Computed values

Compound & Functional & Remark & Result \\
\hline
film of tetragonal Ta$_{5}$Si$_{3}$(211) on monoclinic Bi$_{2}$O$_{3}$(11$\bar{1}$) & r2SCAN+rVV10 & - & shortest interfacial contact distance 1.87 Å; interface dipole potential 0.832 eV \\
P4/mcc NbTe4(110) on R-3m YOF(0001) & r2SCAN+rVV10 with HSE06 band edges & this method failed a lab check: a barrier's change between two metals on one substrate & Schottky barrier Φ$_{n}$ 3.18 eV; Schottky barrier Φ$_{p}$ 3.48 eV \\
PbI$_{2}$/MoSTe vdW heterojunction & r2SCAN+rVV10 with HSE06 band edges & - & electron barrier from MoSTe into PbI$_{2}$ -0.992 eV \\
film of cubic AuZn(110) on orthorhombic ZnSiN$_{2}$(010) & r2SCAN+rVV10 & - & shortest interfacial contact distance 1.93 Å; interface dipole potential -0.0690 eV \\
film of cubic HfMo$_{2}$(110) on cubic CdS(110) & r2SCAN+rVV10 & - & shortest interfacial contact distance 2.47 Å; interface dipole potential -0.201 eV \\
LaOI/ZrSe$_{3}$ vdW heterojunction & HSE06 with r2SCAN's spin-orbit shift & - & computed energy gap of ZrSe$_{3}$ 1.22 eV; computed energy gap of LaOI 4.50 eV \\
film of cubic Na(100) on orthorhombic Pd$_{3}$B(110) & r2SCAN+rVV10 & - & W$_{sep}$ 1.66 J/m2; shortest interfacial contact distance 2.64 Å; V$_{CPD}$ -2.27 eV \\
film of cubic NbN(100) on orthorhombic CaB$_{2}$O$_{4}$(101) & r2SCAN+rVV10 & this method failed a lab check: work of separation & W$_{sep}$ 1.10 J/m2 \\
orthorhombic BeSiN$_{2}$(010)/hexagonal ZnO(10$\bar{1}$0) & r2SCAN+rVV10 with HSE06 band edges & - & hole barrier from BeSiN$_{2}$ into ZnO -0.209 eV; electron barrier from ZnO into BeSiN$_{2}$ 3.77 eV \\
film of trigonal CaO$_{2}$H$_{2}$(0001) on cubic GaN(110) & r2SCAN+rVV10 & - & W$_{sep}$ 1.12 J/m2; shortest interfacial contact distance 1.59 Å; interface dipole potential -3.40 eV \\
cubic Rb$_{2}$Te(110)/orthorhombic AgCuS(010) & r2SCAN+rVV10 with HSE06 band edges & - & hole barrier from Rb$_{2}$Te into AgCuS -0.599 eV; electron barrier from AgCuS into Rb$_{2}$Te 0.793 eV \\
interface of SrSn$_{0.75}$Ge$_{0.25}$O$_{3}$ with PbTiO$_{3}$ on K$_{0.5}$Ag$_{0.5}$Ta$_{0.75}$Sb$_{0.25}$O$_{3}$(001) & a dielectric-dependent hybrid with spin–orbit coupling & this method failed a lab check: barrier for electrons & electron barrier from SrSn$_{0.75}$Ge$_{0.25}$O$_{3}$ into PbTiO$_{3}$ -0.00582 eV \\
Fm-3m Al(100) on Ccce AuSn4(010) & r2SCAN+rVV10 & - & W$_{sep}$ 1.26 J/m2; shortest interfacial contact distance 2.63 Å; V$_{CPD}$ 0.168 eV \\
P63/m Nb3Te4(10-10) on P41212 SiO2(001) & r2SCAN+rVV10 & - & shortest interfacial contact distance 2.15 Å; interface dipole potential -3.14 eV \\
film of cubic BP(110) on orthorhombic LaScO$_{3}$(001), lattice match 2 & r2SCAN+rVV10 & - & W$_{sep}$ 2.27 J/m2; shortest interfacial contact distance 1.47 Å; interface dipole potential 3.23 eV \\
PtTeS/PtSSe vdW heterojunction & r2SCAN+rVV10 with HSE06 band edges & this method failed a lab check: barrier for holes & hole barrier from PtSSe into PtTeS 0.257 eV \\